DFT results

1. Hg2Mg3ZnS6 (Cm): DFT-LDA (remark: doubtful: it includes the strain energy of another functional's geometry) formation energy per atom -0.94 eV per atom